{"compound": "AlGaLa", "space_group": "P6_3/mmc", "method": "r2SCAN", "density of states within about 0.4 eV of the Fermi level [states/eV per atom]": 0.540}
{"compound": "Ti5V8", "space_group": "R-3m", "system": "neutral titanium vacancy (12-fold site), 52-atom cell", "method": "LDA", "density of states within about 0.4 eV of the Fermi level [states/eV per atom]": 1.662}